SevenNet-0 (machine-learned potential) run on tetragonal SrFe2Se4 (space group I4/m) finished: minimum optical phonon frequency ω_min at the Γ point (imaginary modes negative) = -48.15 cm⁻¹
rVV10 run on triclinic C7H6N4S (space group P-1) finished: minimum optical phonon frequency ω_min at the Γ point (imaginary modes negative) = 50.58 cm⁻¹
PET-OMAD-S (machine-learned potential) run on tetragonal CuSnBi2 (space group I-42d) finished: minimum optical phonon frequency ω_min at the Γ point (imaginary modes negative) = 23.50 cm⁻¹
LDA run on Hg3ZnSe4 (space group Amm2) finished: minimum optical phonon frequency ω_min at the Γ point (imaginary modes negative) = 16.29 cm⁻¹
MACE-MPA-0+D3(BJ) (machine-learned potential) run on monoclinic Rb4OsO4 (space group C2/m) finished: minimum optical phonon frequency ω_min at the Γ point (imaginary modes negative) = 75.79 cm⁻¹
PET-OMat-S (machine-learned potential) run on tetragonal Mn2RuGaN (space group P4/mmm) finished: minimum optical phonon frequency ω_min at the Γ point (imaginary modes negative) = 112.8 cm⁻¹
PBEsol run on Rb2Li2ZrS4 (space group C222) finished: minimum optical phonon frequency ω_min at the Γ point (imaginary modes negative) = 24.34 cm⁻¹
MACE-MPA-0 (machine-learned potential) run on rhombohedral ordered Mg0.375Hg0.625S (space group R3m) finished: minimum optical phonon frequency ω_min at the Γ point (imaginary modes negative) = 16.09 cm⁻¹
HSE06 run on cubic MnSTe (space group F-43m) finished: minimum optical phonon frequency ω_min at the Γ point (imaginary modes negative) = 108.0 cm⁻¹
EAM (force field) run on Co2PtNi8 (space group C2/m) finished: minimum optical phonon frequency ω_min at the Γ point (imaginary modes negative) = 105.8 cm⁻¹
EAM (force field) run on orthorhombic FePtCo14 (space group Amm2) finished: minimum optical phonon frequency ω_min at the Γ point (imaginary modes negative) = 74.37 cm⁻¹
optB88-vdW run on hcp Cd, at 3 GPa finished: minimum optical phonon frequency ω_min at the Γ point (imaginary modes negative) = 48.97 cm⁻¹